Computed values

A surface O atom (bonded to H and Si, and to Hf of the adsorbate; level with the adsorbate-free surface's top heavy atom) beside the adsorbed product of the step Hf-O-H* + InMe3 → Hf-O-InMe2* + CH4 (earlier: HfCl4 binds at O-H and loses Cl as HCl, then H2O replaces the grafted group's Cl with OH, releasing HCl (three times)) on (101) surface of α-cristobalite SiO₂ with a single-silanol density of 4.9 nm⁻² (coverage 0.61 per nm²) was studied in r2SCAN+rVV10 (remark: the product may have lower forms), where its length of the O–H bond equals 0.97 angstrom, its length of the O–Si bond equals 1.66 angstrom and its surface–adsorbate O–Hf bond length equals 2.31 angstrom.
Within CCSD(T)//ωB97X-D3(BJ), dissociative electron attachment to gas-phase IrBr(CO) yielding Ir(CO)⁻ + Br (remark: not checked against measurements) is found to have a thermochemical threshold at 0 K of 1.32 eV.
Cl on O's site in amorphous In-Ga-Zn oxide (In:Ga:Zn = 10:1:1) (at an O site originally bonded to Ga at 1.86 Å, In at 2.18 Å, In at 2.24 Å, In at 2.28 Å, Fermi level at the conduction band minimum, against ½Cl2 and ½O2) was studied in HSE (remark: a learned potential made the glass; not checked against measurements; one site in one model; the ion has left its site, so it's more like an interstitial near a neutral vacancy; includes a lasting rearrangement of the glass), where its charged-state formation energy (q = -1) equals 2.72 eV.
Sn on Ga's site with added H near the interface of amorphous HfO2 on amorphous InGa3Zn2O8 (2.6 Å into the amorphous InGa3Zn2O8 from interface 1) was studied in HSE (remark: one site in one model), where its net spin magnetic moment in charge state +2 equals 0.00 μ_B.
Within r²SCAN, a Ga atom (bonded to 5 O; 3.58 Å from the defect) at an O vacancy holding one H (charge -1; as H on metal; the missing O was bonded to 3 In; nearest metals In at 1.9 Å, In at 2.2 Å, In at 2.4 Å, In at 2.5 Å and Ga at 3.6 Å) in amorphous In-Ga-Zn oxide (In:Ga:Zn = 5:1:6) (remark: not checked against measurements; a learned potential made the glass; it may ionize in a larger cell; metals trap two of the electrons, and in HSE06 such forms are almost never as stable as charge +1; includes a lasting rearrangement of the glass; without the cell's charged background, about 0.2 eV higher per unit of positive charge; with the core hole its sign may differ) is found to have an initial-state Ga 1s core-level binding energy shift relative to the Ga average in the defect-free film of 0.38 eV and an initial-state Ga 1s core-level binding energy shift relative to the same atom in the defect-free structure of 0.26 eV.
Within PBEsol ΔSCF on HSE06 geometries, an In atom (bonded to 5 O at 2.10 to 2.21 Å; 6.6 Å into the amorphous InGaZnO4 from the interface) in a stack of amorphous Al₂O₃ on an amorphous InGaZnO₄ substrate (remark: atoms' shifts narrowly missed their lab check; one small model of the interface) is found to have a ΔBE(In 3d) vs. the amorphous InGaZnO₄ interior mean of -0.16 eV, an initial-state component of the indium 3d chemical shift from the mean peak position inside the amorphous InGaZnO₄ of -0.17 eV and an In 3d final-state shift vs. the mean BE inside the a-InGaZnO₄ layer of 0.01 eV.
N2H4 adsorbed on W(110), with half a layer of O in threefold hollows (2×1) (coverage 0.88 per nm², intact) was studied in rev-vdW-DF2, where its length of the shortest adsorbate-to-surface N-W bond equals 2.29 angstrom.
the gas-phase dissociation AsEt2⁻ → AsEt + C2H5⁻ was studied in ωB97M-V//ωB97X-D3(BJ) (remark: not checked against measurements), where its dissociation energy D_0 equals 3.48 eV.
A gain peak (mostly the Si-H stretch of SiH bonded to Ge and two Si) in the infrared difference spectrum (after less before, reacting groups only, field normal to the surface, 20 cm-1 line width) of the step Si2H6(g) → Si2H5* + H* (at the two atoms of one dimer (bare Si and bare Si)) on clean Si0.75Ge0.25(001)-2×1 (2.4 nm² cell) was studied in r2SCAN+rVV10 (remark: not checked against measurements; this method's intensities are noisy on Si and Ge, and weak ones by twofold or more; the product may have lower forms), where its per-cell gain in infrared absorption intensity, given as that of one equally tall line equals 12 km/mol.
Within r²SCAN, Mn substituting for Ru at the metastable form of the coincidence interface of RuAl(110) with O-terminated α-quartz SiO2(0001) (most stable site, one solute atom per 1.26 nm², matched at 10:6 surface cells, rotated by 0°, SiO2 strained by 1.1% and -1%) (remark: an idealized interface, with no sites tried inside the SiO2; the partner has distorted; the clean interface may be only metastable; the host has moments that may be an artifact; the interface was relaxed in a higher electronic state) is found to have a d_min(Mn-O) at the Mn solute of 1.99 angstrom, a d_min(Mn-Ru) at the Mn solute of 2.53 angstrom, a Q_Bader(Mn solute) of 1.04 e, a local magnetic moment of the Mn solute from Hirshfeld analysis of 3.88 μ_B and a Voronoi atomic volume of segregated Mn of 15.3 Å3.
Within DD-r2SCAN, the V_Si defect in Si₂N₂O in Cmc2₁ (net spin 0 μB at charge 0 and 1 μB at charge -1, in a metastable form at charge -1) (remark: one charge is never the lowest (negative U); such values missed their lab check) is found to have a vertical luminescence energy for conduction-band electron capture, initial defect charge 0 of 2.91 eV, a vertical absorption energy for exciting an electron from the defect at charge -1 to the conduction band of 5.42 eV, a vertical PL energy, valence band hole captured by the defect at q = -1 of 2.62 eV and a vertical photoionisation energy for hole release from charge state 0 of 5.13 eV.
Within transition-state theory on optB88-vdW//r2SCAN+rVV10, the reaction [C2F3O2]* + MoCl5 → Cl* + [C2F3O2]MoCl4* at a full inhibitor layer of CF3COOH (bound by CF3COOH → C2O2F3* + ½ H2; 5.6 per nm²), less one molecule per cell, on bare TiN(100) (1.78 nm² cell, gas at 10 Pa) (remark: not checked against measurements; from a constrained structure, not a true saddle; the final products' energy is unknown; with estimated vibrations) is found to have a log10 of the net turnover frequency in s⁻¹ at 250 °C, neglecting competing reactions of -17.4, a log10 of the net turnover frequency in s⁻¹ at 400 °C, neglecting competing reactions of -14.0 and a log10 of the net turnover frequency in s⁻¹ at 550 °C, neglecting competing reactions of -11.9.
Within PBEsol on r2SCAN geometries, a recoiling N atom in Si3N4 (β-Si3N4 structure, off the threefold axes, bonded to 3 Si, 182-atom cell at 0 K, kicked along [0.21 -0.78 0.57 1], 27° from pointing at a bonded neighbour, on a line that passes 0.8 Å from the Si atom 1.5 Å ahead, one trajectory after a recoil of 24.8 eV) (remark: not checked against measurements) is found to have a trajectory maximum of E_pot − E_pot(perfect crystal) of 17.68 eV.
Within r2SCAN on r2SCAN+rVV10 geometries, one HCl molecule in amorphous silicon oxycarbide with 9% C and no H (modelled as Si42C10O64) (remark: not checked against measurements; the glass is a bond-switching model; for the intact gas, which may also react with the glass; in some cells the top is approximate, as no saddle converged) is found to have an activation energy for permeation, from the gas phase to the top of the easiest path through the glass (median of 5 cells) of 0.91 eV and a median of ETS − E_min for diffusion over 5 cells (TS: highest point of the easiest path through the glass, min: lowest-energy site) of 1.17 eV.
the reaction AlH(CH3)F* → Al(CH3)F* + H* on Al-terminated RuAl(100) was studied in rev-vdW-DF2 (remark: this method missed its lab check), where its activation energy from the adsorbed reactant equals 1.06 eV and its ETS − E(gas-phase reactant) equals -1.29 eV.
Within optB88-vdW//r2SCAN+rVV10, the reaction O-H* + MoO2Cl2 → O-MoO2Cl* + HCl at a full inhibitor layer of butylamine (bound by BuNH2 + OH* → C4H10N* + H2O; 3.6 per nm²), less one molecule per cell, on amorphous Al₂O₃ with 7.2 OH per 100 Å² of surface (1.11 nm² cell) (remark: not checked against measurements; one patch of a glass that a learned potential made; the separated products may be too high; the slab has a lower form) is found to have a reaction energy between isolated reactants and isolated products of -0.40 eV.